Simulation summary

| formula | symmetry | system | theory | M_tot(with vacancy) − M_tot(pristine) [μB] |
|---|---|---|---|---|
| strontium lanthanum aluminum oxide SrLa7Al8O24 | Pm-3m | neutral vacant O site (Va_O) | DFT (r2SCAN) | 0.00 |
| VGd2O2Se2 | R-3m | neutral vacant vanadium site (Va_V) | DFT (r2SCAN) | 2.39 |
| tungsten aluminum boride W5Al2B4 | Immm | neutral vacant Al site (Va_Al) | DFT (r2SCAN) | 0.00 |
| calcium yttrium telluride Ca4YTe5 | I4/mmm | neutral vacant Te site (Va_Te) | r²SCAN+rVV10 | 0.00 |
| Ta4HfSc3Ba8O24 | Pm-3m | neutral vacant O site (Va_O) | DFT (r2SCAN) | 0.00 |
| InBAs2 | I-42d | neutral In vacancy | r²SCAN+rVV10 | 0.00 |
| copper aluminum oxide CuAl5O9 | P321 | neutral vacant O site (Va_O) | DFT (r2SCAN) | -2 |
| AgCa15Ge16N32 | I-4 | neutral vacant N site (Va_N) | DFT (r2SCAN) | 1 |
| lead mercury ruthenium oxide Pb3HgRu4O14 | R-3m | neutral vacant O site (Va_O) | DFT (r2SCAN) | 0.12 |
| MgTiO3 (magnesium metatitanate) | P21/c | neutral vacant O site (Va_O) | DFT (r2SCAN) | 0.00 |
| Si2CN4 | Aea2 | neutral vacant Si site (Va_Si) | DFT (r2SCAN) | 0.00 |
| ruthenium tantalum oxide RuTaO5 | Cc | neutral vacant O site (Va_O) | DFT (r2SCAN) | 2 |